* ordered Mg1.5Zn4.5Al (space group Immm), (010) surface plane, 9.5 Å thick film: DFT (r2SCAN) WF 4.30 eV
* CoRh2Hf3 (space group P4/mmm): PBEsol+DMFT largest persistent d-electron local moment in the paramagnet 0.358 μ_B, instantaneous d-shell moment (maximum over sites) 1.448 μ_B
* AgCu2Al (space group P4mm), (110) surface, 4.3 Å film: GAM (remark: doubtful: it includes the strain energy of another functional's geometry) surface formation energy 1.24 J m⁻²
* Zn4K2SrRb5Ge4 (space group Cm), two widely spaced dopants: PBEsol+D3(BJ) (remark: doubtful) total spin moment per cell 0.000 μ_B
* B2O3-II, hydrogen replacing oxygen (H_O) (3-fold site), 1/18 substitution: hybrid DFT (HSE06) theoretical widest gap in the density of states around EF 4.037 eV, theoretical gap between the highest occupied and lowest unoccupied levels 2.333 eV, total spin moment per cell 1 μ_B, highest spin magnetic moment among all atomic sites 0.092 μ_B [measured: undoped B2O3 (α, hexagonal, P3121): band gap 9.0 eV]
* Sn2Mg5 (space group C2/c), neutral vacancy on the magnesium sublattice (V_Mg) (11-fold site), supercell of 28 atoms: DFT (LDA) electronic density of states near the Fermi level (within about 0.4 eV) 0.335 states/eV per atom
* BiSb3Se4Te2 (space group P1), phosphorus replacing antimony (P_Sb) (site 2 of 3), 1/9 substitution: r2SCAN+D3(BJ) unit cell dimension a 4.109 Å, unit-cell parameter b 7.169 Å, lattice parameter c 10.27 Å, average distance from the dopant site to its 3 nearest neighbors 2.339 Å, volumetric strain based on volume per atom -0.630 %
* ilmenite-type NbLiO3 (space group R-3), tin replacing lithium (Sn_Li), 1/8 substitution: PBEsol+SOC total spin moment per cell 0.994 μ_B, highest spin magnetic moment among all atomic sites 0.432 μ_B, largest orbital moment magnitude on any atom 0.003 μ_B
* AuSrP (space group Cmc21), (010) surface plane, 11.5 Å thick film: HSE12s ionisation energy 4.30 eV
* Y3Sb2Se (space group P-3m1), sulfur replacing selenium (S_Se), 1/4 substitution: DFT (r2SCAN) electronic density of states near the Fermi level (within about 0.4 eV) 0.292 states/eV per atom
* ordered GaTe0.375Se0.625, arsenic replacing selenium (As_Se) (site 1 of 5) in a sheet, 10% As-doped: hybrid DFT (HSE06) (remark: doubtful) ionisation energy 5.94 eV
* BaZn2Al (space group R3m), neutral Ba vacancy, 32-atom cell, from the pure elements: WC (remark: doubtful: it includes the strain energy of another functional's geometry) defect formation enthalpy ΔHf 2.59 eV
* ZnPt2Sc (space group P63/mmc), (11-20) surface plane, 10.6 Å thick film: hybrid DFT (HSE06) WF 4.35 eV
* Cs2UO4 (space group I4/mmm), (100) surface, 6.6 Å film: DFT (r2SCAN) electron affinity χ 2.49 eV
* MgCdHgS3, (010) film, about 8 Å thick ({100} on the underlying tetragonal axes): hybrid DFT (HSE06) theoretical electronic band gap 2.52 eV
* NiFeB2 (space group P21/m), (010) surface plane, 7.5 Å thick film: MACE-MPA-0 (machine-learned potential) surface formation energy 2.57 J m⁻²